DFT results

| compound | symmetry | system | theory | remark | result |
|---|---|---|---|---|---|
| Ca$_2$Ag$_{12}$Ga$_5$(12-32) slab | R-3m, #166 | - | DFT (r2SCAN) | - | surface energy γ 0.91 J/m^2 |
| Ho$_2$CuSb$_4$ | P-4m2, #115 | - | r²SCAN+rVV10 | - | elongation ratio of the Wulff shape 1; flatness of the equilibrium crystal habit 1.093; proportion of the equilibrium particle surface occupied by the dominant facet type 24 %; mean specific surface energy of the Wulff polyhedron 0.99 J/m^2; nanoparticle formation energy (size 5 nm) -0.602 eV per atom; particle sphericity from the Wulff construction 0.97 |
| Ni$_3$Si | Pm-3m, #221 | - | derived from r²SCAN, and from the RPA on the lowest face (on RPBE's orbitals, with r²SCAN's relaxation) | - | shear modulus–atomic spacing product normalised to the RPA surface energy γ$_{RPA}$ 11.0 |
| Pr$_2$CuS | Pnma, #62 | spin-unpolarized | DFT (r2SCAN) | - | E$_{form}$ -1.21 eV per atom |
| NaBa$_5$Ir$_4$O$_{18}$ | P1, #1 | - | DFT (r2SCAN) | - | E$_{form}$ -1.74 eV per atom |
| Co10GaB3 | Fm-3m | dilute Nb solute | DFT (r2SCAN) | - | E$_{sol}$(Nb) -1.31 eV; heat of solution of niobium at its solubility limit 0.03 eV; relaxation volume of the Nb solute 2.6 Å³ |
| PbNi$_7$Ge$_{12}$O$_{32}$ | Cm, #8 | - | r²SCAN+U | - | shear modulus G 61 GPa; Young's modulus 161 GPa |
| CrZrVTe$_4$ | Cm, #8 | - | DFT (r2SCAN) | the magnetic order is undecided | maximum atomic magnetic moment μ$_{max}$ 3.57 μB; μ$_{0M}$ 0.00 T; abs((N_↑ − N_↓)/(N_↑ + N_↓)) at E$_F$ 0.00 %; energy by which FM order is favored over the best competing order -3 meV per magnetic atom |